Simulation summary

1. intermetallic Cr2Ru (space group Fd-3m, #227), gap: HSE06: PBEsol, with independent particles thickness for an optical density of 3 at 193 nm 41 nm, film's refractive index n at 193 nm 0.72, film's extinction coefficient k at 193 nm 2.78
2. intermetallic CoIn (space group P4/nmm, #129), gap: HSE06: PBEsol, with independent particles thickness for an optical density of 3 at 193 nm 65 nm, film's refractive index n at 193 nm 0.53, film's extinction coefficient k at 193 nm 1.81